DFT (PBE) run on TiGe2O6 in C2, monoclinic, (001) surface, 11.7 Å film finished: electron affinity (EA) = 4.82 eV
vdW-DF-cx run on ZrS2 (zirconium(IV) sulfide) in P21/c, monoclinic, (010) surface, 12.7 Å film finished: electron affinity (EA) = 3.22 eV
PW91 run on PbS (lead(II) sulfide) in P63mc, hexagonal, (10-10) surface, 3.6 Å film finished: electron affinity (EA) = 3.45 eV; vs experiment: PbS (Fm-3m): electron affinity = 4.6 eV (300 K)
r2SCAN+D3(BJ) run on Sb2S3 in R-3m, sheet, 2 layers finished: electron affinity (EA) = 5.03 eV